B2GP-PLYP-D3(BJ)//ωB97X-D3(BJ) run on gas-phase DEA reaction CF3CHO + e⁻ → CF3CO⁻ + H, parent molecule: trifluoroacetaldehyde (remark: not checked against measurements) finished: Eth (thermochemical, 0 K) = 2.36 eV
r2SCAN on r2SCAN+rVV10 geometries run on clean Ir(111), surface Ir atom (bonded to H and 9 Ir; 0.1 Å above the adsorbate-free surface's top heavy atom) beside reacted HI (split into I (on Ir) and H (on Ir)), coverage 0.98 per nm² (remark: other products may be lower) finished: atoms-in-molecules (AIM) charge on Ir in the ground state = -0.02 e, q_Bader(Ir) with the core hole (hole charge included) = -0.21 e
optB88-vdW//r2SCAN+rVV10 run on bare Cu(111), reaction HfI4 → HfI4* (between the inhibitors) at a full inhibitor layer of acetylacetone (enol) (bound by Hacac → C5H7O2* + ½ H2; 2.7 per nm²), 1.48 nm² cell (remark: not checked against measurements; the inhibitors move aside, over an unknown barrier) finished: energy of the adsorbed products relative to the separated reactants = -3.15 eV
r2SCAN run on amorphous InGaZnO4 of low density (4.75 g/cm³), 9 non-hydroxyl O atoms (those within 4 Å of the defect) at interstitial H (charge -1; as a hydroxyl; nearest metals Zn at 2.5 Å, In at 2.7 Å, In at 2.7 Å, Ga at 2.9 Å and Ga at 3.6 Å) (remark: not checked against measurements; a learned potential made the glass; it may ionize in a larger cell; metals trap two of the electrons, and in HSE06 such forms are almost never as stable as charge +1; without the cell's charged background, about 0.2 eV higher per unit of positive charge) finished: site-averaged initial-state O 1s CLBE shift relative to the same sites without the defect = -0.23 eV